{"compound": "Zr2ScN3", "space_group": "#71", "method": "DFT-PBE", "remark": "doubtful: it includes the strain energy of another functional's geometry", "energy of mixing from ZrN and ScN in the Fm-3m structure [meV/atom]": -34.42}